compound  space group  system  theory  remark  result
ordered Mg0.2Zn0.8Co2Si  I4/m, #87  -  DFT-r2SCAN  -  V/N 10.9 Å³/atom
K2TiS3  Cmcm  -  r2SCAN+rVV10  -  formation energy from the elements -1.60 eV per atom
CaO2  Pa-3, #205  -  G0W0 from r2SCAN  -  calculated spin-orbit-corrected G0W0 minimum direct gap 7.15 eV; calculated direct QP gap minus fundamental QP gap (G_0W_0, SOC included) 0.11 eV
NaAcN2H2  Cm  -  r2SCAN+U, at the ground state's structure  -  estimated depth of the Ce³⁺ 5d level below the conduction band edge -0.20 eV
Th3CO4  R-3m, #166  -  DFT-r2SCAN  -  shear elastic modulus 87 GPa; Young's modulus 226 GPa
Ca2Al2Sn2O9  Pbcn, #60  -  DFT-HSE06  -  magnetization M 0.00 μ_B/atom
Sr6MgFe2WO14  P4/n  -  DFT-r2SCAN  -  V/N 12.8 Å³/atom
CsLa4InTe4 (113) surface  P2/m, #10  -  r2SCAN+rVV10  -  work function 3.18 eV
NiPSe (100) surface  Pbcn, #60  -  DFT-r2SCAN  -  r2SCAN-calculated adsorption energy E_ads for COOH 0.35 eV; r2SCAN-calculated adsorption energy E_ads for HCOO -0.04 eV; r²SCAN relative adsorption energy ΔΔE_ads(COOH − HCOO) 0.38 eV
SrBi2O6  P-31m  -  DFT-HSE06  -  calculated lowest direct bandgap 2.91 eV
Sr6Ca3Sn7Se16 (211) surface  Pm-3n, #223  -  r2SCAN+rVV10  -  surface formation energy 0.84 J m-2
LiInSe2 (001) surface  P-4m2, #115  -  r2SCAN+rVV10  may be polar  surface formation energy 1.10 J m-2
Y2UZrN5H (100) surface  P1, #1  -  DFT-r2SCAN  -  surface formation energy 0.98 J m-2
InTa6Si6N15  P-62m, #189  -  DFT-r2SCAN  -  formation energy from the elements -1.17 eV per atom
Y2Sc3Ru4  I4/mmm, #139  -  DFT-r2SCAN  -  surface energy γ of the lowest-energy face in its most stable termination 0.68 J m-2; work function of the most stable termination of the lowest-energy surface 2.83 eV
GdBeBO4  P1, #1  H(i) defect  DFT-r2SCAN  -  single-atom hydrogen binding energy in the host -2.53 eV; relaxation volume Ω_rel of an interstitial hydrogen atom 1.7 Å^3; change in total cell magnetisation on addition of one hydrogen atom 1 μB
Zr4GaSi3 (001) surface  Cm, #8  -  DFT-r2SCAN  -  surface formation energy 2.03 J m-2
ordered Ga0.5Al1.5O3  Cm, #8  -  DFT-HSE06  -  magnetization M 0.00 μ_B/atom
MgAu2InSn2  P-4m2, #115  -  DFT-r2SCAN  -  V/N 23.2 Å³/atom
ordered HgGe0.5Si0.5P2  I-4, #82  -  DFT-HSE06  -  magnetization M 0.00 μ_B/atom
Mg2TlSn2As5  P1  -  r2SCAN+rVV10  -  magnetization M 0.00 μ_B/atom
In8Ga8Al16O47Te  P1  -  DFT-HSE06  -  calculated band gap in the presence of spin-orbit coupling 2.88 eV; mass density 4.82 g/cm^3; energy relative to competing phases 128 meV atom⁻¹
ThGe  Fm-3m, #225  -  DFT-PBEsol  -  magnetization M 0.00 μ_B/atom
BeScTa2N4  P2/m, #10  ISPIN = 1  DFT-r2SCAN  -  V/N 10.2 Å³/atom